DFT results

crystal; space group; system; functional; remark; highest Γ-point phonon frequency [cm⁻¹]
PtAuSn₄; P4/mmm; -; HSE06; without LO-TO splitting; 167
Mo3N; P6322; on the lattice of Ti3N; HSE06; without LO-TO splitting; 570
Cs₂PbS₂O₈; R3̄m; -; PBEsol; without LO-TO splitting; 1133
As₄Se₅; P2₁/m; -; rVV10; without LO-TO splitting; 229
AgPF₄; P4/mmm; -; r2SCAN; without LO-TO splitting; 420
Ag₂SnH₆; Fm3̄m; -; PET-OMat-S (machine-learned potential); without LO-TO splitting; 1361
CdZn₂Te₃; P3m1; at 1.5 GPa; r2SCAN; without LO-TO splitting; 193
MgPdO₃; R3̄; -; PET-OMat-S (machine-learned potential); without LO-TO splitting; 622
Fe₂GeS₄ (iron germanium sulfide); I4̄2m; -; PET-OMat-S (machine-learned potential); without LO-TO splitting; 334
SrCaAu₂Zn; Imm2; +1% uniaxial strain along [001]; r2SCAN; without LO-TO splitting; 159
SrLa₂Al₂; Cmmm; -; PET-MAD-S 1.6 (machine-learned potential); without LO-TO splitting; 297
HfW; Fd3̄m; -; r2SCAN; without LO-TO splitting; 165